r²SCAN+rVV10//rev-vdW-DF2 run on dissociation of adsorbed CH3NCHC(CH2)O into adsorbed CH3NCC(CH2)O and an adsorbed H atom on Ni-terminated δ-Ni2Si(100) (axes b < a < c) (remark: the same calculation in rev-vdW-DF2 missed its lab check) finished: barrier height from the adsorbed reactant to the transition state = 0.95 eV
RPBE//rev-vdW-DF2 run on reaction AlH(acac)* → Al(acac)* + H* on Al/Rh-terminated RhAl(110), acac: acetylacetonate (remark: an earlier saddle may be higher) finished: barrier height from the adsorbed reactant to the transition state = 0.12 eV
rev-vdW-DF2 run on CH3C(CH2)CH3(a) → CH3C(CH)CH3(a) + H(a) on the Rh(111) facet (remark: this method missed its lab check) finished: barrier height from the adsorbed reactant to the transition state = 0.40 eV, E_TS relative to the gas-phase reactant = -0.89 eV
RPBE//rev-vdW-DF2 run on reaction Al(hfac)* → Al* + hfac* on Ir(111), hfac: hexafluoroacetylacetonate finished: barrier height from the adsorbed reactant to the transition state = 1.80 eV
rev-vdW-DF2 run on dissociation of adsorbed IrI2 into adsorbed IrI and I on the Al/Ir-terminated IrAl(110) surface (remark: this method missed its lab check) finished: barrier height from the adsorbed reactant to the transition state = 0.64 eV
RPBE//rev-vdW-DF2 run on *AlH(CH3)2Cl → *AlH(CH3)2 + *Cl on theta-CuAl2(001) (Al-terminated) (remark: an adsorbate has partly split) finished: barrier height from the adsorbed reactant to the transition state = 0.20 eV
optB88-vdW//rev-vdW-DF2 run on dissociation of adsorbed CHC into adsorbed C2 and H on CO-precovered Ru(0001) (7.9 CO per nm²), 1.02 nm² cell (remark: the same calculation in rev-vdW-DF2 missed its lab check on clean surfaces' barriers) finished: barrier height from the adsorbed reactant to the transition state = 1.72 eV, reverse activation energy relative to the separately adsorbed products = 0.92 eV, difference in gas-referenced transition-state energy between the covered and clean surfaces (covered − clean) = 0.88 eV
rev-vdW-DF2 run on splitting of chemisorbed CH3CCHC(CH3)O into adsorbed CH3CCHCCH3 and an oxygen adatom on Al-terminated RuAl(100) (remark: this method missed its lab check) finished: barrier height from the adsorbed reactant to the transition state = 0.55 eV
RPBE//rev-vdW-DF2 run on splitting of chemisorbed SiHF into adsorbed SiH and a fluorine adatom on Si-terminated NbSi2(10-12) (remark: the surface itself rearranges) finished: barrier height from the adsorbed reactant to the transition state = 0.72 eV
r²SCAN+rVV10//rev-vdW-DF2 run on CH3CCHC(CH2)O(a) → CH3CCHC(CH)O(a) + H(a) on the Mo(321) facet (remark: the same calculation in rev-vdW-DF2 missed its lab check) finished: barrier height from the adsorbed reactant to the transition state = 0.82 eV
optB88-vdW//rev-vdW-DF2 run on CH2CC(ads) → CH2(ads) + C2(ads) on RhSi(011) with Si termination, MnP structure type, axes b < a < c (remark: the same calculation in rev-vdW-DF2 missed its lab check) finished: barrier height from the adsorbed reactant to the transition state = 1.17 eV
r²SCAN+rVV10//rev-vdW-DF2 run on surface decomposition of SiHCl3* to SiCl3* + H* on the Si termination of TiSi2(111) in the C54 phase (remark: the same calculation in rev-vdW-DF2 missed its lab check; an adsorbed state has a lower form, perhaps behind a barrier; a pose with a barely broken bond is lower; an earlier saddle may be higher; only an estimate, as no saddle converged; the top lies below the separated reactants or products) finished: barrier height from the adsorbed reactant to the transition state = -0.02 eV